Computed values

gas-phase reaction BH2Et → BHEt + H
functional: a collision-limit estimate on ωB97M(2)//PBE0-D3(BJ)
remark: not checked against measurements
log₁₀ of the upper-bound high-pressure-limit rate coefficient in s⁻¹ at 200 °C: -31.2
log₁₀ of the upper-bound high-pressure-limit rate coefficient in s⁻¹ at 300 °C: -22.8
log₁₀ of the upper-bound high-pressure-limit rate coefficient in s⁻¹ at 400 °C: -16.9

Ge (Fd-3m) with Ga on 1.85% of the Ge sites (8.1×10²⁰ cm⁻³), periodic array of neutral dopants, at the undoped r2SCAN lattice, no spin-orbit coupling, conduction band edge taken at L
functional: HSE06 on r2SCAN geometries
remark: not checked against measurements
shift of the valence band maximum on doping, referenced to the host atomic cores: 0.136 eV
unfolded weight at the valence band edge E$_v$: 97 %
Ga-projected weight of the valence-band edge: 3.1 %
energy shift of the bottom of the conduction band on doping, with the cores of the host atoms lined up: 0.067 eV
spectral weight retained by the conduction band edge: 98 %
Ga-projected weight of the conduction-band edge: 0.9 %

beta-Si3N4 (P63/m), As on Si's site, charge 0, spin 1/2, about Cs symmetry, nucleus: As with 4 N at 1.84 to 1.93 Å, part of the defect and with the most spin
functional: DD-PBE0 on HSE06 geometries
remark: this charge is never the stable one
quadrupole coupling constant e²qQ/h of ⁷⁵As: -53.0 MHz
integrated spin magnetization in the atom's Voronoi volume: 0.299 electrons

gas-phase reaction ZnMe(O2CH) → ZnHMe + CO2
functional: CCSD(T)//PBE0-D3(BJ)
remark: not checked against measurements
enthalpy of activation at 298 K (one step): 150.2 kJ mol⁻¹